DFT results

According to DFT (LDA), rhombohedral Cd4HgSSe4 in #160 ((0001) biaxial strain, ε∥ = +1.6%, ε⊥ = 0) has an E(ε) − E(0) of 6.118 meV atom⁻¹ and a mean in-plane stress (negative in compression) of 2.248 GPa. At the DFT-PBEsol level, triclinic ZnGa2STe2Se in #1 ((100) plane strained biaxially by -1.6%) shows an E(ε) − E(0) of 3.086 meV atom⁻¹ and a mean in-plane stress (negative in compression) of -1.215 GPa.